ordered Cd₀.₅Hg₀.₅Te (P-4m2) / revTPSS / E_mix (ref. HgTe and CdTe, both F-43m) 4.894 meV atom⁻¹